Calculated properties

(10-10)-oriented Mg2 Rh1 Si1 surface [P6_3/mmc], 10.8 Å slab
functional: r2SCAN meta-GGA
mean nearest-neighbour distance: 2.543 Å
geometric slab thickness excluding atomic radii: 9.540 Å
separation of the closest pair of atoms: 2.313 Å

(010)-oriented Ga1 Pd8 Te2 surface [P-1], 12.0 Å slab
functional: r2SCAN meta-GGA
mean nearest-neighbour distance: 2.573 Å
geometric slab thickness excluding atomic radii: 10.32 Å
separation of the closest pair of atoms: 2.399 Å

(100)-oriented Dy1 Fe4 Si2 surface [P4_2/mnm], 7.0 Å slab
functional: GGA-PBEsol
mean nearest-neighbour distance: 2.351 Å
geometric slab thickness excluding atomic radii: 6.701 Å
separation of the closest pair of atoms: 2.231 Å

(110)-oriented Co1 Mn2 Sb1 surface [F-43m], 8.3 Å slab
functional: GGA-PBEsol
remark: doubtful
mean nearest-neighbour distance: 2.466 Å
geometric slab thickness excluding atomic radii: 8.051 Å
separation of the closest pair of atoms: 2.409 Å

Y5Cu4Al [P4/mmm], (101) surface, 10.1 Å film
functional: r2SCAN meta-GGA
mean nearest-neighbour distance: 2.879 Å
geometric slab thickness excluding atomic radii: 9.524 Å
separation of the closest pair of atoms: 2.565 Å

Bi1 Sb1 Te3 [Pmn2_1], nanosheet, 1L
functional: r2SCAN+D3(BJ)
mean nearest-neighbour distance: 2.934 Å
z_max − z_min of the atomic positions: 6.609 Å
a: 4.308 Å
unit-cell parameter b: 10.71 Å

(110)-oriented Au1 Ca1 Pt1 Sr1 surface [F-43m], 5.1 Å slab
functional: r2SCAN meta-GGA
mean nearest-neighbour distance: 2.912 Å
geometric slab thickness excluding atomic radii: 3.278 Å
separation of the closest pair of atoms: 2.852 Å

Ag1 Rh2 Sn2, film with its surfaces parallel to the (100) planes, ca. 11 Å thick, in the ordered crystal's own setting, outermost Rh sites occupied by Ir
functional: GGA-PBEsol
mean nearest-neighbour distance: 2.691 Å
z_max − z_min of the atomic positions: 9.932 Å
distance from a substituted site to the nearest host atom in the film: 2.633 Å

(11-20)-oriented N4 Nb1 Ta2 V1 surface [P-6m2], 5.8 Å slab
functional: r2SCAN meta-GGA
mean nearest-neighbour distance: 2.061 Å
geometric slab thickness excluding atomic radii: 4.286 Å
separation of the closest pair of atoms: 1.958 Å

(101)-oriented Ag2 Cu3 surface [I4/mmm], 8.2 Å slab
functional: r2SCAN meta-GGA
mean nearest-neighbour distance: 2.508 Å
geometric slab thickness excluding atomic radii: 7.190 Å
separation of the closest pair of atoms: 2.420 Å

YScN2 [R-3m], (10-10) surface, 5.7 Å film
functional: r2SCAN meta-GGA
mean nearest-neighbour distance: 2.071 Å
geometric slab thickness excluding atomic radii: 4.821 Å
separation of the closest pair of atoms: 1.963 Å

ruthenium trioxide (RuO3) [P6_322], (11-20) surface, 4.7 Å slab
functional: r2SCAN meta-GGA
mean nearest-neighbour distance: 1.748 Å
geometric slab thickness excluding atomic radii: 5.025 Å
separation of the closest pair of atoms: 1.670 Å

(101)-oriented ordered NbW0.8Mo0.2 surface [P4/mmm], 12.6 Å slab
functional: r2SCAN meta-GGA
mean nearest-neighbour distance: 2.704 Å
geometric slab thickness excluding atomic radii: 11.68 Å
separation of the closest pair of atoms: 2.571 Å

(100)-oriented Ag2 Cu1 Se4 Sn1 surface [I-4], 14.7 Å slab
functional: r2SCAN meta-GGA
mean nearest-neighbour distance: 2.465 Å
geometric slab thickness excluding atomic radii: 15.24 Å
separation of the closest pair of atoms: 2.379 Å

ScGaN2 [Cm], (010) surface, 5.1 Å film
functional: HSE06 hybrid DFT
mean nearest-neighbour distance: 1.918 Å
geometric slab thickness excluding atomic radii: 3.506 Å
separation of the closest pair of atoms: 1.808 Å

V2CGe [P63/mmc], (11-20) surface, 5.9 Å film
functional: r2SCAN meta-GGA
mean nearest-neighbour distance: 2.111 Å
geometric slab thickness excluding atomic radii: 4.710 Å
separation of the closest pair of atoms: 1.932 Å

Hf2SnSe5Te [Cm], sheet, 2 layers
functional: HSE06+D3
mean nearest-neighbour distance: 2.660 Å
z_max − z_min of the atomic positions: 9.877 Å
average layer spacing d_avg: 6.530 Å

(11-20)-oriented Ca1 In2 surface [P6_3/mmc], 9.7 Å slab
functional: r2SCAN meta-GGA
mean nearest-neighbour distance: 3.059 Å
geometric slab thickness excluding atomic radii: 7.747 Å
separation of the closest pair of atoms: 2.949 Å

(001)-oriented Au5 Cu2 surface [C2/c], 10.9 Å slab
functional: r2SCAN meta-GGA
mean nearest-neighbour distance: 2.569 Å
geometric slab thickness excluding atomic radii: 9.688 Å
separation of the closest pair of atoms: 2.490 Å

(010)-oriented C4 Hf3 W1 surface [C2/m], 8.0 Å slab
functional: r2SCAN meta-GGA
mean nearest-neighbour distance: 2.142 Å
geometric slab thickness excluding atomic radii: 6.519 Å
separation of the closest pair of atoms: 2.026 Å

(110)-oriented pyrite-type GeN2 surface, 5.0 Å slab
functional: r2SCAN meta-GGA
mean nearest-neighbour distance: 1.544 Å
geometric slab thickness excluding atomic radii: 4.665 Å
separation of the closest pair of atoms: 1.250 Å

BaNiGa2 [Cmcm], (001) surface, 14.1 Å film
functional: r2SCAN meta-GGA
mean nearest-neighbour distance: 2.624 Å
geometric slab thickness excluding atomic radii: 12.58 Å
separation of the closest pair of atoms: 2.359 Å

(100)-oriented Ca2 Ir2 Ni1 surface [Immm], 10.8 Å slab
functional: r2SCAN meta-GGA
mean nearest-neighbour distance: 2.654 Å
geometric slab thickness excluding atomic radii: 9.033 Å
separation of the closest pair of atoms: 2.398 Å

dimolybdenum carbide (Mo2C) [Pnnm], (110) surface, 10.4 Å slab
functional: r2SCAN meta-GGA
mean nearest-neighbour distance: 2.072 Å
geometric slab thickness excluding atomic radii: 9.479 Å
separation of the closest pair of atoms: 1.982 Å

Ge1 Pt2 Sr1 Zn1, film with its surfaces parallel to the (100) planes, ca. 9 Å thick, in the ordered crystal's own setting, outermost Pt sites occupied by Ir
functional: GGA-PBEsol
mean nearest-neighbour distance: 2.599 Å
z_max − z_min of the atomic positions: 6.793 Å
distance from a substituted site to the nearest host atom in the film: 2.381 Å

(11-20)-oriented Au1 Ba2 N1 surface [R-3m], 14.0 Å slab
functional: HSE06 hybrid DFT
mean nearest-neighbour distance: 2.800 Å
geometric slab thickness excluding atomic radii: 13.05 Å
separation of the closest pair of atoms: 2.485 Å

(100)-oriented Au2 Ga2 Y1 surface [I4/mmm], 4.0 Å slab
functional: r2SCAN meta-GGA
mean nearest-neighbour distance: 2.654 Å
geometric slab thickness excluding atomic radii: 2.667 Å
separation of the closest pair of atoms: 2.562 Å

(110)-oriented Co1 Fe2 Ni1 Pt2 surface [P4mm], 5.6 Å slab
functional: r2SCAN meta-GGA
mean nearest-neighbour distance: 2.518 Å
geometric slab thickness excluding atomic radii: 3.845 Å
separation of the closest pair of atoms: 2.366 Å

(110)-oriented Ag1 Cu3 surface [P4/mmm], 9.5 Å slab
functional: r2SCAN meta-GGA
mean nearest-neighbour distance: 2.503 Å
geometric slab thickness excluding atomic radii: 8.128 Å
separation of the closest pair of atoms: 2.398 Å

Ni4Cu4Zn [I4/mmm], (001) surface, 3.6 Å film
functional: r2SCAN meta-GGA
mean nearest-neighbour distance: 2.408 Å
geometric slab thickness excluding atomic radii: 1.934 Å
separation of the closest pair of atoms: 2.358 Å

(001)-oriented Mn1 Ni2 surface [I4_1/amd], 10.8 Å slab
functional: r2SCAN meta-GGA
mean nearest-neighbour distance: 2.461 Å
geometric slab thickness excluding atomic radii: 9.175 Å
separation of the closest pair of atoms: 2.417 Å

(100)-oriented Cr1 F8 Mn2 Sr1 surface [Cmmm], 10.5 Å slab
functional: r2SCAN meta-GGA
remark: not the ground state
mean nearest-neighbour distance: 2.076 Å
geometric slab thickness excluding atomic radii: 9.638 Å
separation of the closest pair of atoms: 1.927 Å